{"compound": "chromium diphosphide (CrP₂)", "space_group": "C2/m", "method": "r²SCAN", "TCR at room temperature [% per K]": 0.43, "specific electrical resistance at 77 K [μΩ cm]": 3.0, "8 nm wire resistivity at room temperature along the best of three axes [μΩ cm]": 53, "current-weighted average electron MFP ⟨ℓ⟩ at room temperature [nm]": 8.2, "Drude momentum relaxation time at room temperature [fs]": 22, "electronic part of the thermal conductivity at room temperature derived from the electrical resistivity via the W–F law [W m⁻¹ K⁻¹]": 16}
{"compound": "HfVSi", "space_group": "P4/nmm", "method": "PBEsol+SOC", "TCR at room temperature [% per K]": 0.40, "specific electrical resistance at 77 K [μΩ cm]": 1.8, "8 nm wire resistivity at room temperature along the best of three axes [μΩ cm]": 33, "current-weighted average electron MFP ⟨ℓ⟩ at room temperature [nm]": 9.9, "Drude momentum relaxation time at room temperature [fs]": 21, "electronic part of the thermal conductivity at room temperature derived from the electrical resistivity via the W–F law [W m⁻¹ K⁻¹]": 41}